Computed values

| crystal | symmetry | theory | result |
|---|---|---|---|
| IO4Sc3 | Cmcm | DFT (r2SCAN) | mean atomic volume 14.7 Å³/atom |
| Hf2MgP3 | P-3m1 | DFT (r2SCAN) | wavelength of the dip in R(λ) 650 nm; minimum reflectance of the dip 31 % |
| Cl6HgInNa | P-31c | r²SCAN+rVV10 | E_above_hull 10 meV atom⁻¹; cohesive energy 2.78 eV per atom; crystal density 4.01 g/cc; ΔEf with SOC -1.395 eV per atom |
| rhombohedral Ba2BiO6Sb | - | r²SCAN + spin-orbit coupling | spin-orbit-induced spin splitting in the valence band 0.00 meV; linear-in-k valence-band spin-splitting parameter 0.00 eV Å; spin splitting of the conduction band 0.00 meV; spin-splitting coefficient α for conduction electrons 0.00 eV Å |